Computed values

| Crystal | Symmetry | Theory | Onset of direct absorption at 1 per μm [eV] | Computed onset above band gap [eV] | Onset of direct absorption at 10 per μm [eV] | Direct absorption at 589 nm [per μm] | Efficiency of an ideal solar cell 0.5 μm thick by direct absorption [%] |
|---|---|---|---|---|---|---|---|
| Ba2ScAlS5 | Cmc2_1 | r2SCAN+rVV10 shifted to the HSE06 gap | 3.45 | 0.55 | 4.06 | 0.00 | 1.9 |
| InGaHfF6 | C2 | r2SCAN shifted to the HSE06 gap | 4.97 | 0.46 | 4.98 | 0.00 | 0.0 |
| CsLiSi2O5 | P21 | r2SCAN shifted to the HSE06 gap | 7.06 | 0.40 | 8.44 | 0.00 | 0.0 |
| Na2LiBr3 | Immm | r2SCAN+rVV10 shifted to the HSE06 gap | 5.66 | 0.03 | 6.40 | 0.00 | 0.0 |
| K2AgCdCl5 | Cmc2_1 | r2SCAN+rVV10 shifted to the HSE06 gap | 4.18 | 0.52 | 5.40 | 0.00 | 0.2 |
| Sr2InTaO6 | P2_1/c | r2SCAN shifted to the HSE06 gap | 6.17 | 0.30 | 6.30 | 0.00 | 0.0 |
| LiMnCl3 | R-3 | r2SCAN+U shifted to the HSE06 gap | 5.53 | 0.31 | 6.44 | 0.00 | 0.0 |
| AcGa3(BO3)4 | R32 | r2SCAN shifted to the HSE06 gap | 6.78 | 0.54 | 7.59 | 0.00 | 0.0 |
| Cu2SnF8 | C2/m | r2SCAN shifted to the HSE06 gap | 4.41 | 0.40 | 4.46 | 0.00 | 0.0 |
| MgZr(SO4)3 | R3c | r2SCAN shifted to the HSE06 gap | 6.05 | 0.09 | 6.28 | 0.00 | 0.0 |
| Rb2NaHfOF5 | I4mm | r2SCAN shifted to the HSE06 gap | 6.94 | 0.32 | 7.97 | 0.00 | 0.0 |
| C17H17BrO4 | P-1 | r2SCAN+rVV10 shifted to the HSE06 gap | 4.56 | 0.35 | 5.02 | 0.00 | 0.0 |